CsAgZnTe2 (space group I-4m2) | PBEsol | volume 30.5 Å³ per atom